First-principles data

bare W(110), surface W atom (bonded to 10 W, and to O of the adsorbate; 0.1 Å above the adsorbate-free surface's top heavy atom) beside intact adsorbed SiMe3(OMe), coverage 0.88 per nm² by r²SCAN on r²SCAN+rVV10 geometries → atoms-in-molecules (AIM) charge on W in the ground state 0.20 e, Bader charge of W with the core hole (hole charge included) -0.36 e